{"formula": "α-cristobalite SiO2(101) with 4.9 single silanols per nm²", "case": "band of the Si-O stretch of OH bonded to Si (mixed with the rock of CH3 bonded to C; motion of the slab's own bonds; the higher in wavenumber of 2 such; 2 modes per cell) at the reacting site after the step O-SiMe3* + ZnEt2 → O-ZnEt* + SiMe3Et (earlier: SiMe3(NMe2) binds at O-H and loses NMe2 as HNMe2), 1.6 nm² cell", "xc": "r2SCAN+rVV10", "remark": "not checked against measurements; the product may have lower forms", "surface-normal component of the infrared intensity per cell [km/mol]": 40}
{"formula": "amorphous InGaZnO_x (In/Ga/Zn molar ratio 1/4/1)", "case": "Ga atom (bonded to 4 O at 1.81 to 1.87 Å) (the lower in coupling of 2 such), no defects, quench #5", "xc": "LAK on r2SCAN geometries", "remark": "such values missed their lab check; a learned potential made the glass", "⁷¹Ga C_Q [MHz]": -19.9}
{"formula": "TiN (titanium mononitride)", "sg": "Fm-3m", "case": "Be diffusing by the vacancy mechanism, N sublattice, paired with V_N, rich limits at the elemental references or the onset of spontaneous vacancy formation, other compounds not considered", "xc": "optB86b-vdW on r2SCAN geometries", "remark": "the same calculation in r2SCAN missed its lab check; diffusion in real samples may be far faster", "activation energy of diffusion with equilibrium vacancies, Ti-rich [eV]": 2.20, "activation energy of diffusion with equilibrium vacancies, N-rich [eV]": 4.72}
{"formula": "hydroxylated (0001) surface of wurtzite ZnO with 5.6 bridging OH groups per nm²", "case": "surface Zn atom (bonded to 3 O, and to C of the adsorbate; 1.0 Å below the adsorbate-free surface's top heavy atom) beside reacted AlEt3 (split into C4H10Al (on O) and C2H5 (on Zn)), surface concentration Γ = 0.92 nm⁻²", "xc": "PBEsol ΔSCF on r2SCAN+rVV10 geometries", "remark": "its lab check passed, but had no case like this; the slab has an unscreened polarization field; the slab's own field lowers the top's lines by roughly 0.2 eV against the substrate's; its calibration, in a metal, may not carry over; other products may be lower", "Zn 2p3/2 binding energy (referenced to the vacuum level of the adsorbate-free surface, calibrated to one measured line) [eV]": 1023.78}
{"formula": "4H-silicon carbide", "case": "Mg_{Si}–C_{i} center, 4H polytype, charge +1, spin 1/2, on the quasi-cubic site of Si, about Cs symmetry, nucleus: Si with 4 C at 1.87 to 1.88 Å, 2.52 Å from the atom with the most spin, mean of 2 alike", "xc": "r2SCAN on HSE06 geometries", "∫(ρ↑ − ρ↓) dV over the atom's Voronoi cell [electrons]": 0.021}
{"formula": "the aqueous oxidation of the Ge-H bond of GeH3-H by H2O2 with HCl", "case": "3 further explicit waters, etchant at 1 mol/L, its parts already together, one-step oxidation", "xc": "DLPNO-CCSD(T)/CBS//B3LYP-D4 plus ωB97M-V/SMD solvation", "remark": "this method missed its lab check; B3LYP-D4 and ωB97M-V disagree, so the saddle may be misplaced; ωB97M-V's barriers for Ge and SiGe are far above those from measured etch rates", "activation free energy at 25 °C (largest rise from the reactants or any earlier minimum) [kJ/mol]": 120.5, "log10 of the reaction rate per bond in 1/s from the Eyring equation at 25 °C with the preassociated etchant complex at 1 M": -8.3}
{"formula": "gas-phase abstraction pathway from B(CH3)3 + O to B(CH2)(CH3)2 + OH", "xc": "ωB97M-V//ωB97X-D3(BJ)", "ΔH_r(T = 298 K) [kJ/mol]": -29.1, "reaction Gibbs energy Δ_rG at 100 °C and 1 bar [kJ/mol]": -40.9, "reaction Gibbs energy Δ_rG at 200 °C and 1 bar [kJ/mol]": -44.7, "reaction Gibbs energy Δ_rG at 300 °C and 1 bar [kJ/mol]": -48.7, "reaction Gibbs energy Δ_rG at 400 °C and 1 bar [kJ/mol]": -52.8}
{"formula": "gaseous Nb(SH)3", "case": "name: tris(sulfanyl)niobium", "xc": "B2GP-PLYP-D3(BJ)//ωB97X-D3(BJ)", "remark": "not checked against measurements; the neutral has a lower form; this method's vertical and adiabatic electronic energies are in an impossible order, so at least one is poor", "adiabatic electron affinity (rearranged anion) [eV]": 3.29}